Calculated properties

| crystal | symmetry | system | functional | remark | result |
|---|---|---|---|---|---|
| monoclinic zirconium dioxide | - | substitutional Ge on the Zr site adjacent to substitutional Sc on the Zr site, charge 0, spin 1/2, about C1 symmetry, nucleus: Zr with 7 O at 2.04 to 2.29 Å, 6.73 Å from the atom with the most spin | PBEsol on HSE06 geometries | a lower, rearranged state exists; the isotropic part lacks core polarization | ⁹¹Zr dipolar hyperfine term T (A∥ = a_iso + 2T) -0.38 MHz |
| Ba,Nb:HfO2, orthorhombic Pbcn, 3.12% Ba + 6.25% Nb on cation sites | - | cell and ions relaxed to zero stress, single Hf29Nb2BaO64 SQS cell | GGA-PBEsol | not checked against measurements | shortest edge length of the pseudo-cubic unit cell 4.922 angstrom; pseudocubic lattice parameter b_pc, with a_pc ≤ b_pc ≤ c_pc 5.201 angstrom; maximum pseudocubic lattice parameter 5.707 angstrom |
| thermal ALD cycle IrF6 / purge / Si2H6 / purge for Ir on Ir(100) | - | doses: 10 Pa for 2 s then 100 Pa for 10 s, with 5 s purges | a mean-field microkinetic model on optB88-vdW//rev-vdW-DF2 (worse than guessing on published processes) | this model missed its lab check; some by-products' volatility is assumed; self-limited growth | net Ir atom uptake per ALD cycle at 300 °C 0.22 atoms/nm²; net Ir atom uptake per ALD cycle at 400 °C 0.21 atoms/nm² |
| the gas-phase protolysis Ti(OH)Br3 + H2O → Ti(OH)2Br2 + HBr | - | - | ωB97M-V//ωB97X-D3(BJ) | - | Eckart tunnelling correction κ for the highest-energy TS at 100 °C 1.6; Eckart tunnelling correction κ for the highest-energy TS at 200 °C 1.3; Eckart tunnelling correction κ for the highest-energy TS at 300 °C 1.2; Eckart tunnelling correction κ for the highest-energy TS at 400 °C 1.2 |
| the reaction MoO2I2* → MoO2I* + I* on Mo(321) precovered with 7.2 CO per nm² | - | 1.11 nm² cell | harmonic transition-state theory on rev-vdW-DF2 | this method missed its lab check on clean surfaces' barriers; the saddle has no imaginary mode on a rigid slab; the surface itself rearranges; the layer rearranges into a higher form than its reference, and a lower one may exist; may be too fast, as any rise to the separated fragments isn't counted | log₁₀ of the reaction probability per gas-surface collision at 300 °C, without blocking by the layer 0.0 |
| gaseous FeCl3 | - | name: iron trichloride | binary-encounter-Bethe (BEB) theory on G0W0 levels//ωB97X-D3(BJ) | not checked against measurements | electron-impact total ionization cross section (TICS) at 12 eV 0.0482 Å²; electron-impact total ionization cross section (TICS) at 15 eV 1.61 Å²; electron-impact total ionization cross section (TICS) at 20 eV 4.72 Å²; electron-impact total ionization cross section (TICS) at 30 eV 8.85 Å²; electron-impact total ionization cross section (TICS) at 50 eV 12.3 Å²; electron-impact total ionization cross section (TICS) at 70 eV 13.0 Å² |
| bixbyite indium(III) oxide | Ia-3 | Ni in an interstitial position, charge state +4 | HSE06 hybrid DFT | - | radial distance R of the 6 nearest O atoms from Ni 1.89 angstrom; Ni–O stretching force constant for the 6 nearest O neighbors 8.0 eV/Å² |
| amorphous ternary oxide containing indium and gallium in a mole ratio of 2 to 1 | - | Ga atom (bonded to 5 O; 3.35 Å from the defect) at interstitial H (charge -1; as H on metal; nearest metals In at 1.8 Å, In at 2.0 Å, Ga at 2.4 Å, Ga at 3.3 Å and Ga at 3.6 Å) | r2SCAN meta-GGA | such values missed their lab check; a learned potential made the glass; usually not the lowest form at this charge | ⁷¹Ga C_Q 17.6 MHz; EFG asymmetry parameter η 0.55 |
| CdMg3Te4 | P-43m | Ta in an interstitial position, ordered alloy | HSE06 hybrid DFT | - | nearest-neighbor Ta-Te distance (charge state +3) 2.96 angstrom; nearest-neighbor Ta-Te distance (charge state +2) 3.04 angstrom; nearest-neighbor Ta-Cd distance (charge state +1) 2.80 angstrom; nearest-neighbor Ta-Te distance (charge state 0) 2.78 angstrom; nearest-neighbor Ta-Te distance (charge state -1) 2.77 angstrom |
| α-aluminum oxide | - | substitutional C on the O site adjacent to substitutional C on the O site, charge +1, spin 1/2, about C1 symmetry, nucleus: Al with 5 O at 1.86 to 1.97 Å and 1 C at 2.04 Å, 2.78 Å from the atom with the most spin | PBEsol on HSE06 geometries | the sign means little, as η is near 1 | ²⁷Al quadrupolar coupling constant 3.55 MHz |
| ferroelectric orthorhombic hafnia | - | H in an interstitial position adjacent to the O self-interstitial, charge -1, at a 3-fold site of O, C1 symmetry, atom: the defect's H, with 1 O and 2 Hf as neighbours | r2SCAN meta-GGA | - | H...O separation to the closest acceptor toward which the O-H bond is directed 1.6 angstrom; O···O distance to the nearest acceptor that the O–H bond points toward 2.38 angstrom; angle at H between the donor O and the nearest acceptor (O) that the O-H group faces 133 ° |
| titanium monosilicide (TiSi) | Pnma | Ti vacancy hopping, self-diffusion, b < c < a setting, each rich limit at the elemental reference or where the vacancy formation energy reaches zero, other phases ignored | PBEsol on r²SCAN geometries | the same calculation in r2SCAN missed its lab check; diffusion in real samples may be far faster | activation energy for diffusion including vacancy formation in the titanium-rich limit 7.03 eV; activation energy for diffusion including vacancy formation in the silicon-rich limit 5.32 eV |
| amorphous ternary oxide containing indium and zinc in a mole ratio of 1 to 1 | - | In atom (bonded to 4 O; to 5 O without the defect; 2.35 Å from the defect) at an O vacancy (charge +2; the missing O was bonded to 3 In and 1 Zn; nearest metals In at 2.0 Å, Zn at 2.2 Å, In at 2.4 Å, In at 2.5 Å and In at 3.5 Å) | r2SCAN meta-GGA | not checked against measurements; a learned potential made the glass; without the cell's charged background, about 0.2 eV higher per unit of positive charge; with the core hole its sign may differ | initial-state In 1s core-level shift (CLS) from the mean In binding energy in the defect-free film 0.37 eV; initial-state In 1s core-level shift (CLS) from the same atom's binding energy in the pristine structure -0.11 eV |
| the third transition state in the aqueous cleavage of the Si-Si bond of SiH(SiH3)(OH)-SiH3 (a cluster model of silicon) by OH⁻ with N(CH3)4⁺ | - | 3 further explicit waters, etchant at 1 mol/L, its parts already together, associative path; at this point: H transfer | B3LYP-D4/C-PCM | - | Si–Si(leaving group) distance 4.131 angstrom; modulus of the imaginary frequency ω_i 1046 cm⁻¹ |
| AlI* → Al* + I* step on Al/Co-terminated CoAl(110) carrying a preadsorbed phosphorus density of 5.5 per nm² | - | cell cross-section 0.91 nm^2 | optB88-vdW//rev-vdW-DF2 | this method puts whole depositions too far uphill; the program warned about an electronic state | surface reaction energy ΔE, each adsorbate in its own cell 0.88 eV |
| Sb substituting for Si at the coincidence interface of C54 TiSi2(001) with N-terminated TiN(111) | - | one solute atom per 1.38 nm², matched at 7:19 surface cells, rotated by 4.2°, TiN strained by -3.1% and -3.6%, with a the shortest axis and c the longest | RPBE | the same calculation in r2SCAN missed its lab check; an idealized interface, with no sites tried inside the TiN; the host has moments that may be an artifact; the conductor would break within itself first; the fracture surfaces are metastable | Rice-Wang change in work of separation per solute atom, solute on the TiSi2 fracture surface (negative if embrittling) -1.21 eV |
| reaction Si3H8* → SiH3SiH2* + SiH3* on Ni/Si-terminated NiSi(111) precovered with 6.9 Cl per nm² | - | cell cross-section 1.16 nm^2 | rev-vdW-DF2 | this method missed its lab check on clean surfaces' barriers; it binds differently on the clean surface | difference in gas-referenced transition-state energy between the covered and clean surfaces (covered − clean) 1.44 eV |
| the product complex of the gas-phase abstraction Ru(Me-amd)2(CO)2 + OH → Ru(CH3NC(CH3)NCH2)(Me-amd)(CO)2 + H2O | - | doublet; Me-amd: N,N'-dimethylacetamidinate | PW6B95-D3(BJ)//ωB97X-D3(BJ) | not checked against measurements | enthalpy at 298 K with respect to the infinitely separated reactants -159.3 kJ/mol |
| β-silicon nitride | - | substitutional Nb on the Si site, charge -1, spin 1, about Cs symmetry, nucleus: Nb with 5 N at 1.96 to 2.60 Å, part of the defect and with the most spin | HSE06 hybrid DFT | transition-metal guests' couplings missed their lab check; much of the isotropic part may be the PAW potential's error; the PAW potential put a test molecule's isotropic part far off; the orbital term is left out, and may be large | ⁹³Nb HFC principal value (smallest in magnitude) -125 MHz; intermediate-magnitude principal value of the ⁹³Nb hyperfine tensor -207 MHz; principal component of A(⁹³Nb) with the largest absolute value -247 MHz; A_iso,core(⁹³Nb) -36.5 MHz |
| regular Al-O bond near the interface of Al2SiO5 on GaN(0001) | - | 1.4 Å into the amorphous Al2SiO5 from interface 1, the Ga face, (0001), of GaN against Al2SiO5, total charge 0, reaction: Al-O + H2 → Al-H + H-O | r²SCAN+rVV10 | one path at one site in one model; the bonds that change differ from those named; not checked against measurements | energy of the initial state with respect to the neutral site plus free H2 0.48 eV; apparent reaction barrier measured from the isolated neutral site and gaseous H2 3.08 eV; E_FS − E(site⁰) − E(H2, gas) 2.52 eV |
| Cl substituting for Al at the Σ5 (310)[001] symmetric tilt grain boundary in IrAl with the CsCl structure | - | solute coverage of one atom per 0.85 nm² | GGA-PBEsol | not checked against measurements; the solute relaxes over 1 Å off that site | E_seg,min (from a substitutional site in bulk IrAl, negative if bound) -2.04 eV |
| H interstitial in amorphous In-Ga-Zn-O (In:Ga:Zn = 1:2:1) | - | number of atoms: 171, sample index: 3 | r²SCAN + transition-state theory | a learned potential made the glass; the activation energy is too high, to judge by measurements | common logarithm of the pre-exponential diffusion constant D₀ in cm² s⁻¹, charge state +1, 100 to 400 °C -1.3 |
| (001)-oriented SrZrO3/BaZrO3 perovskite superlattice | - | 1 + 1 cation monolayers per repeat, unstressed cell, P21/m, pseudocubic axes (a ≤ b), single domain, 0 K, clamped (fixed strain) | DFT-LDA | not checked against measurements | cross-plane relative permittivity ε_r between applied fields of ±1 MV/cm 39.6; change in cross-plane polarization from 0 to 1 MV/cm 3.42 μC/cm²; dielectric energy density under a field of 1 MV/cm applied normal to the layers 1.71 J/cm³ |
| Se-doped AlSb (F-43m, 6.25% of Sb sites substituted, 1.1×10²¹ cm⁻³) | - | periodically repeated neutral impurity, at the pure host's r2SCAN+rVV10 lattice constants, SOC not included | TASK on r²SCAN geometries | not checked against measurements; the sampled k-points may miss some valleys | height of the Fermi level above the conduction band bottom 0.257 eV |